| compound | symmetry | system | method | remark | result |
|---|---|---|---|---|---|
| monoclinic Sb2RuFeO6 | Cm, no. 8 | -3% uniaxial strain along [100] | CHGNet 0.3.0 (machine-learned potential) | doubtful: it relaxed to a cell whose proportions differ from the given one's by over 8% | energy relative to the unstrained cell 2.191 meV/atom; uniaxial stress, positive in tension -1.536 GPa |
| orthorhombic Fe2Pd3Ni3 | Pmmm, no. 47 | -3% biaxial strain in the (001) plane, other dimensions held | DFT (LDA) | - | energy relative to the unstrained cell 37.19 meV/atom; mean in-plane stress, positive in tension -17.89 GPa |
| Cs2Rh2NiS4 | Cmme | -2.4% biaxial strain in the (001) plane | DFT-PBEsol | - | energy relative to the unstrained cell 5.629 meV/atom; mean in-plane stress, positive in tension -1.617 GPa |
| laitakarite (Bi4Se3) | R-3m | +1.2% uniaxial strain along [11-20] | rVV10 | - | energy relative to the unstrained cell 0.550 meV/atom; uniaxial stress, positive in tension 0.532 GPa |
| orthorhombic MnRu3 | Pmmn, no. 59 | +1.2% biaxial strain in the (001) plane | PET-OMat-S (machine-learned potential) | - | energy relative to the unstrained cell 5.851 meV/atom; mean in-plane stress, positive in tension 5.705 GPa |
| orthorhombic C3H5N3O8 | Cmc21, no. 36 | -1% biaxial strain in the (001) plane | rVV10 | - | energy relative to the unstrained cell 0.272 meV/atom; mean in-plane stress, positive in tension -0.483 GPa |
| monoclinic BaGeAs2O8 | C2/m, no. 12 | +0.8% biaxial strain in the (001) plane | PET-OMAD-S+D3(BJ) (machine-learned potential) | - | energy relative to the unstrained cell 0.974 meV/atom; mean in-plane stress, positive in tension 1.403 GPa |
| trigonal KMgBiI6 | P312, no. 149 | +1% biaxial strain in the (0001) plane | PET-OMAD-S (machine-learned potential) | - | energy relative to the unstrained cell 0.626 meV/atom; mean in-plane stress, positive in tension 0.248 GPa |